[PBEsol+D3(BJ)] strontium metasilicate (No. 2), lutetium substitutional on strontium (site 3 of 3), site fraction 1/6 (remark: doubtful: it includes the strain energy of another functional's geometry): substitution energy E_sub = 2.00 eV
[PBEsol] Cd6S5Se (P2/m), Te substituting for Se, 1 in 4: substitution energy E_sub = 0.78 eV
[PBEsol] La₂MgGeO₆ (No. 148), calcium substitutional on lanthanum, site fraction 1/8: substitution energy E_sub = 3.59 eV
[optB88-vdW] LaScCu4 (Cmmm), Ni substituting for Cu, 1 in 16 (remark: doubtful: it includes the strain energy of another functional's geometry): substitution energy E_sub = -0.27 eV
[LDA] ordered Cd₀.₄Zn₀.₆O (No. 44), aluminum substitutional on zinc (site 1 of 2), site fraction 1/9 (remark: doubtful: it includes the strain energy of another functional's geometry): substitution energy E_sub = -3.44 eV
[HSE06] rhombohedral lanthanum aluminium oxide (No. 167), tin substitutional on aluminum, site fraction 1/8 (remark: doubtful: it includes the strain energy of another functional's geometry): substitution energy E_sub = 8.05 eV
[PET-OMat-S (machine-learned potential)] Au₄Mn₃ (No. 139), vanadium substitutional on manganese (14-fold site), site fraction 1/15 (remark: not the ground state): substitution energy E_sub = 0.44 eV
[HSE06] Cu2CdSiS2Se2 (C2), Zn substituting for Cd, 1 in 4 (remark: doubtful: it includes the strain energy of another functional's geometry): substitution energy E_sub = -0.10 eV
[r2SCAN] La2ScPdO6 (C2/m), F substituting for O (4-fold site), 1 in 18: substitution energy E_sub = -1.09 eV
[r2SCAN+SOC] Zn₆La₂Ge₃ (No. 189), gallium substitutional on zinc (7-fold site), site fraction 1/18 (remark: doubtful: it includes the strain energy of another functional's geometry): substitution energy E_sub = 0.46 eV
[PBEsol] Cr2GaN (P63/mmc), Ni substituting for Cr, 1 in 16 (remark: doubtful: the cells may be in different spin or electronic states, so their differences needn't come from the stated change): substitution energy E_sub = 0.19 eV
[r2SCAN+rVV10] L11 CuPt, lead substitutional on platinum, site fraction 1/16: substitution energy E_sub = 1.49 eV
[r2SCAN] Ni₄Pd₄Pt (No. 139), iron substitutional on nickel, site fraction 1/12: substitution energy E_sub = -0.76 eV
[PBEsol] ordered In₀.₂₅Ga₀.₂₅Al₀.₅N (No. 121), silicon substitutional on aluminum, site fraction 1/8: substitution energy E_sub = 1.59 eV
[PET-OMat-S (machine-learned potential)] B4 magnesium selenide, phosphorus substitutional on selenium, site fraction 1/24: substitution energy E_sub = 2.06 eV
[r2SCAN+SOC] Sr₂TeH₂ (No. 139), selenium substitutional on tellurium, site fraction 1/9: substitution energy E_sub = -0.34 eV
[r2SCAN] ZrGe (Pnma), As substituting for Ge, 1 in 16: substitution energy E_sub = -0.12 eV
[r2SCAN+SOC] Bi₃In₃Se₈ (No. 166), tellurium substitutional on bismuth, site fraction 1/6 (remark: doubtful: it includes the strain energy of another functional's geometry): substitution energy E_sub = 1.29 eV
[r2SCAN] Sn₇Ru₂La₃ (No. 10), aluminum substitutional on tin (site 2 of 4), site fraction 1/14: substitution energy E_sub = 0.36 eV
[HSE06] Al₈Mo₃ (No. 12), silicon substitutional on aluminum (site 2 of 4), site fraction 1/24: substitution energy E_sub = 0.53 eV
[r2SCAN] α-rubidium azide, sodium substitutional on rubidium, site fraction 1/8: substitution energy E_sub = 0.62 eV
[LDA] Rh₇Y (No. 225), palladium substitutional on rhodium (next to 12 Rh), site fraction 1/28 (remark: doubtful: it includes the strain energy of another functional's geometry): substitution energy E_sub = 0.30 eV
[HSE06] ordered chalcopyrite zinc tin diphosphide, copper substitutional on tin, site fraction 1/8 (remark: doubtful: it includes the strain energy of another functional's geometry): substitution energy E_sub = 2.84 eV
[HSE06] ordered InP₀.₅As₀.₅ (No. 8), iron substitutional on indium (site 1 of 8), site fraction 1/16 (remark: doubtful: it includes the strain energy of another functional's geometry): substitution energy E_sub = 1.11 eV
[LDA] 3R-niobium(IV) selenide, chlorine substitutional on selenium (site 1 of 2), site fraction 1/32 (remark: doubtful: it includes the strain energy of another functional's geometry): substitution energy E_sub = -1.18 eV
[PBEsol] purple plague (gold dialuminide), platinum substitutional on aluminum, site fraction 1/16: substitution energy E_sub = 0.77 eV
[PBEsol] HfNi2Si2 (I4/mmm), Pt substituting for Ni, 1 in 10: substitution energy E_sub = 0.03 eV
[PBEsol] ZrRh2Cu (P4/mmm), Pt substituting for Cu, 1 in 8: substitution energy E_sub = -0.78 eV
[LAK] Sr₃SbBr₃ (No. 221), tin substitutional on antimony, site fraction 1/4 (remark: doubtful: it includes the strain energy of another functional's geometry): substitution energy E_sub = 2.44 eV
[OFR2] scheelite-type scandium orthovanadate (No. 88), indium substitutional on scandium, site fraction 1/4 (remark: doubtful: it includes the strain energy of another functional's geometry): substitution energy E_sub = 5.18 eV
[r2SCAN] FeCo4Ga3 (P4/mmm), Cu substituting for Fe, 1 in 4 (remark: doubtful): substitution energy E_sub = 1.34 eV
[N12] AlWO₄ (No. 65), molybdenum substitutional on tungsten, site fraction 1/4 (remark: doubtful: it includes the strain energy of another functional's geometry): substitution energy E_sub = 0.32 eV